CaN2 (I4/mmm), (100) surface, 5.3 Å film; r2SCAN+D4; near-Fermi-level density of states (DOS, window half-width ≈ 0.2 eV): 0.603 states/eV per atom